formula  symmetry  system  theory  formation energy from the elements [eV/atom]  experiment
π-germanium(II) sulfide  P213, #198  -  r²SCAN+rVV10  -0.2  GeS (orthorhombic, Pnma): formation enthalpy = -69 kJ/mol, or -0.358 eV/atom
Ni2Ge2P  P21/m, #11  -  DFT (r2SCAN)  -0.2  -
W2TaN3  P3121, #152  -  DFT (r2SCAN)  -0.7  -
InBO3  C2  -  DFT (r2SCAN)  -2.2  -
MoO3  R-3  -  r²SCAN+U  -1.9  MoO3 (Pnma): formation enthalpy = -180 kcal/mol, or -1.95 eV/atom
Co2TbAs2  I4/mmm, #139  -  DFT (r2SCAN)  -0.7  -
Si4O7Te  P-62c, #190  -  DFT (r2SCAN)  -2.6  -
B1 thorium(IV) carbide  -  -  r²SCAN+rVV10  -0.4  formation enthalpy = -126.4 kJ/mol (cubic, 298 K)
SnHPO3 (stannous phosphite)  P-3, #147  -  DFT (r2SCAN)  -1.6  -
Co4Zr2Sc10N  P-1, #2  no spin  DFT (r2SCAN)  -0.4  -
Mg2Sn5Te8  P-3m1  -  DFT (r2SCAN)  -0.4  -
MnP-type zirconium monotelluride  Pnma, #62  -  DFT (r2SCAN)  -1.0  -
ZnIrCo6Mg3P6  R-3m, #166  -  DFT (r2SCAN)  -0.6  -
Mn4Y3CaSrNaK2O16  P21/m, #11  -  DFT (r2SCAN)  -2.7  -
HfGe  I41/amd  -  DFT (r2SCAN)  -0.7  -
Li2Pt2In  R-3m  -  r²SCAN+rVV10  -0.6  -
Zn2MgO3  Cc, #9  -  hybrid DFT (HSE06)  -1.9  -
Zr8Pb3C7  R-3m  -  DFT (r2SCAN)  -0.8  -
Ba4SiTeSe  I212121, #24  -  r²SCAN+rVV10  -1.5  -
chalcopyrite cadmium silicon diarsenide  -  -  HSE06+D3  -0.1  formation enthalpy = -74.5 kJ/mol
Mo7Si16PO47N  P1, #1  -  r²SCAN+U  -2.6  -
Hf4Sb2N3  P-3m1  -  DFT (r2SCAN)  -1.3  -
ThTaMoO6  P21/c  -  r²SCAN+U+rVV10  -3.2  -
Cu4TiS4  I-42m  -  hybrid DFT (HSE06)  -0.8  -